DFT results

At the GGA-PBEsol level, the band of the bend of OH bonded to two Hf (the higher in wavenumber of 2 such; one mode per cell) at the reacting site after the step Hf-O-H* + HfCl4 → Hf-O-HfCl3* + HCl (earlier: HfCl4 binds at O-H and loses Cl as HCl, then H2O replaces the grafted group's Cl with OH, releasing HCl (three times)) on α-cristobalite SiO2(101) with 4.9 single silanols per nm² (1.6 nm² cell) (remark: such values missed their lab check in r2SCAN+rVV10; the product may have lower forms) shows a harmonic wavenumber of 761 1/cm. At the r2SCAN+rVV10 level, the band of the bend of CH bonded to C and Si (the highest in wavenumber of 3 such; one mode per cell) at the reacting site after the step C2H2(g) → C2H2* (at the two atoms of one dimer (bare Si and bare Si)) on Si(001)-(2×1) surface terminated with hydrogen except at the reaction site (cell covering 2.4 square nanometres) (remark: the product may have lower forms) shows a harmonic wavenumber of 1253 1/cm and a vibrational wavenumber in the harmonic approximation with hydrogen exchanged for deuterium of 1035 1/cm. At the r2SCAN+rVV10 level, the band of the Ge-H stretch of GeH bonded to three Ge (2 modes per cell) at the reacting site after the step SiH4(g) → SiH3* + H* (at two bonded surface atoms (bare Ge and bare Ge)) on Ge(110) slab with H atoms on the remaining surface sites (cell covering 1.4 square nanometres) (remark: the product may have lower forms) shows a harmonic band position averaged over modes with intensities as weights of 2043 1/cm, a fundamental frequency in the Morse oscillator model of 1962 1/cm and a vibrational wavenumber in the harmonic approximation with hydrogen exchanged for deuterium of 1455 1/cm. At the ωB97X-D3(BJ) level, gaseous In(SH) (name: (sulfanyl)indium) shows a harmonic vibrational frequency of mode 1 of 3 (ascending order) of 318 1/cm, a harmonic vibrational frequency of mode 2 of 3 (ascending order) of 485 1/cm and a harmonic vibrational frequency of mode 3 of 3 (ascending order) of 2732 1/cm.